Calculated properties

Crystal	Space group	Method	Remark	Result	measured
Li5PCl2	P2/m	MACE-MPA-0 (machine-learned potential)	-	VRH shear modulus G 9.70 GPa; isotropic Young's modulus in the Voigt–Reuss–Hill (VRH) scheme 26.02 GPa; Γ-point frequency of the computational cell's topmost phonon branch 452.4 cm-1; Poisson's ratio from the Hill-averaged bulk and shear moduli 0.341; polycrystalline longitudinal sound velocity 5.119 km/s; transverse wave speed cT in a polycrystalline solid 2.513 km/s	-
TaNbAs2O10	P4mm	SevenNet-0 (machine-learned potential)	-	VRH shear modulus G 51.03 GPa; isotropic Young's modulus in the Voigt–Reuss–Hill (VRH) scheme 131.7 GPa; Γ-point frequency of the computational cell's topmost phonon branch 948.9 cm-1	-
RbPb2AsBr2	P-6m2	MACE-MPA-0 (machine-learned potential)	-	VRH shear modulus G 10.89 GPa; isotropic Young's modulus in the Voigt–Reuss–Hill (VRH) scheme 28.35 GPa; elastic constant C11 33.89 GPa; elastic constant C12 18.25 GPa; elastic constant C13 15.92 GPa; elastic constant C33 47.72 GPa	-
AgFeAs	P4/nmm	SevenNet-l3i5 (machine-learned potential)	doubtful: it relaxed to a cell whose proportions differ from the given one's by over 8%	VRH shear modulus G 14.23 GPa; isotropic Young's modulus in the Voigt–Reuss–Hill (VRH) scheme 40.87 GPa; elastic constant C11 108.7 GPa; elastic constant C12 94.28 GPa; elastic constant C13 101.1 GPa; elastic constant C33 198.9 GPa	-
MgGeO3	C2/m	rigid-ion Morse (force field)	-	VRH shear modulus G 66.73 GPa; isotropic Young's modulus in the Voigt–Reuss–Hill (VRH) scheme 169.7 GPa; Poisson's ratio from the Hill-averaged bulk and shear moduli 0.272; polycrystalline longitudinal sound velocity 6.997 km/s; transverse wave speed cT in a polycrystalline solid 3.919 km/s; elastic Debye temperature θD 582.6 K	MgGeO3 (ilmenite structure, R-3): longitudinal speed of sound 7.97 km/s (polycrystal), transverse speed of sound 4.21 km/s (polycrystal)
Ta3V3B4	P2/m	PET-OMAD-S (machine-learned potential)	-	VRH shear modulus G 174.3 GPa; isotropic Young's modulus in the Voigt–Reuss–Hill (VRH) scheme 422.1 GPa; Poisson's ratio from the Hill-averaged bulk and shear moduli 0.211	-
HfTiGe2Si2	F222	PET-OMat-S (machine-learned potential)	-	VRH shear modulus G 84.34 GPa; isotropic Young's modulus in the Voigt–Reuss–Hill (VRH) scheme 205.5 GPa	-
Sb8SeSTe10	P-1	PET-OMAD-S+D3(BJ) (machine-learned potential)	-	VRH shear modulus G 22.42 GPa; isotropic Young's modulus in the Voigt–Reuss–Hill (VRH) scheme 58.43 GPa; Γ-point frequency of the computational cell's topmost phonon branch 172.9 cm-1; ΔE_mix vs. C2/m Sb4SeTe5 and C2/m Sb4STe5 0.479 meV/atom; Poisson's ratio from the Hill-averaged bulk and shear moduli 0.303	-